Calculated properties

Ag4TeS7 (space group P1) (+2.4% biaxial strain in the (001) plane) was studied in PBEsol (remark: doubtful), where its average high-frequency dielectric constant equals 9.937 and its isotropically averaged refractive index n(λ → ∞) equals 3.152.

CsCl-type RuV was studied in rSCAN, where its electronic DOS in a window of about ±0.2 eV centered on the Fermi energy equals 1.552 states/eV per atom and its average band velocity magnitude at E_F equals 3.137 10⁵ m/s.

Ag₄S₃O₃ (space group P1) (+2% (100) biaxial strain) was studied in r2SCANh (remark: doubtful), where its calculated minimum vertical band gap equals 0.799 eV.

Within r2SCAN, Zn₃Cd₂HgTe₆ (space group P3m1) is found to have a calculated minimum vertical band gap of 0.795 eV.